DFT results

WC predicts that Zn$_2$Hg$_2$SeTe$_3$ (space group P3m1) has a cell volume per atom of 30 Å³/atom. r2SCAN gives La$_3$AlO (space group P4/mmm) a cell volume per atom of 25 Å³/atom.